{"formula": "AsTeF", "sg": "No. 2", "xc": "r2SCAN+rVV10", "heat of formation [eV atom⁻¹]": -1.01}
{"formula": "PtBaI4", "sg": "No. 140", "xc": "DFT (r2SCAN)", "heat of formation [eV atom⁻¹]": -1.05}
{"formula": "SnMnMg2O6", "sg": "No. 12", "xc": "r2SCAN+U+rVV10", "atomic volume [Å3/atom]": 10.9}
{"formula": "BiCdNa", "sg": "No. 62", "case": "(010) slab", "xc": "r2SCAN+rVV10", "specific surface energy [J m-2]": 0.48}
{"formula": "BeCu2GeSe4", "sg": "No. 31", "xc": "r2SCAN+rVV10", "net spin moment [μB/atom]": 0.00}
{"formula": "MoPO4", "sg": "Cmcm", "xc": "r2SCAN+U", "energy of the lowest non-altermagnetic order relative to the lowest altermagnetic order [meV per magnetic atom]": -1.9}
{"formula": "cubic Laves phase Ir2Sc", "xc": "DFT (r2SCAN)", "net spin moment [μB/atom]": 0.00}
{"formula": "RuScFeO5", "sg": "No. 26", "xc": "r2SCAN+U", "calculated energy gap [eV]": 0.19}
{"formula": "Ga3Cr2Si", "sg": "No. 3", "xc": "DFT (r2SCAN)", "heat of formation [eV atom⁻¹]": -0.06}
{"formula": "Au2SrBaAs2", "sg": "No. 51", "xc": "r2SCAN+rVV10", "net spin moment [μB/atom]": 0.00}
{"formula": "Cu2Lu2O5", "sg": "No. 33", "xc": "r2SCAN+U", "largest atom-resolved magnetic moment [Bohr magnetons]": 0.67, "magnetization [T]": 0.00, "lowest energy among non-FM spin configurations, referenced to FM [meV per magnetic atom]": -1}
{"formula": "dicobalt arsenide", "sg": "No. 62", "xc": "DFT (r2SCAN)", "heat of formation [eV atom⁻¹]": -0.01, "expt.": "Co2As (phase not stated): formation enthalpy = -13.5 kcal/mol (298 K)"}
{"formula": "ZrTiO3", "sg": "Cc", "xc": "r2SCAN+U", "remark": "the magnetic order is undecided", "largest atom-resolved magnetic moment [Bohr magnetons]": 1.21}
{"formula": "In2TeS4", "sg": "I4/m", "xc": "r2SCAN+rVV10", "shear modulus [GPa]": 18, "elastic modulus (E) [GPa]": 45}
{"formula": "SrFeO4B", "sg": "No. 62", "xc": "r2SCAN+U", "density [g/cc]": 4.42, "formation energy with respect to competing phases [meV/atom]": 38}
{"formula": "Sn2PdNb2", "sg": "No. 57", "xc": "DFT (r2SCAN)", "net spin moment [μB/atom]": 0.00}
{"formula": "MgGeAs2", "sg": "I-42d", "case": "carriers: electrons", "xc": "HSE06 with spin-orbit coupling where it matters, over all directions", "average electron effective mass [m₀]": 0.12}
{"formula": "EuTiCr3As5", "sg": "Cm", "xc": "DFT (r2SCAN)", "remark": "the magnetic order is undecided", "net spin moment [μB/atom]": 0.95}
{"formula": "Fe2RhPdAl4", "sg": "R-3m", "xc": "r2SCAN+rVV10", "largest atom-resolved magnetic moment [Bohr magnetons]": 1.29, "magnetization [T]": 0.00, "magnitude of the spin polarisation P at the Fermi energy [%]": 0.00, "lowest energy among non-FM spin configurations, referenced to FM [meV per magnetic atom]": -55}
{"formula": "AlAu2", "sg": "No. 62", "xc": "DFT (r2SCAN)", "net spin moment [μB/atom]": 0.00}
{"formula": "orthorhombic dibarium silicate", "xc": "hybrid DFT (HSE06)", "calculated minimum direct band gap [eV]": 6.42}
{"formula": "FeZrF7", "sg": "Cmme", "xc": "r2SCAN+U+rVV10", "net spin moment [μB/atom]": 0.00}
{"formula": "NbRh2NaO6", "sg": "No. 162", "xc": "DFT (r2SCAN)", "density [g/cc]": 4.84, "formation energy with respect to competing phases [meV/atom]": 175, "E_coh [eV atom⁻¹]": 5.19}
{"formula": "W2PdMgO8", "sg": "No. 131", "case": "(101) slab", "xc": "DFT (r2SCAN)", "specific surface energy [J m-2]": 0.50}